Calculated properties

Crystal; Space group; System; Theory; Result
IrSr8Ba6; R-3; 193Ir Mössbauer spectroscopy; DFT-r2SCAN; "quadrupole splitting (Ir) 0.14 mm/s; field gradient Vzz (Ir) 0.93 ×10²¹ V/m²; field gradient's asymmetry (Ir) 0.00"
AuPt3La2Ge4; P-4m2; 197Au Mössbauer spectroscopy; DFT-r2SCAN; "quadrupole splitting (Au) -0.62 mm/s; field gradient Vzz (Au) -5.84 ×10²¹ V/m²; field gradient's asymmetry (Au) 0.00"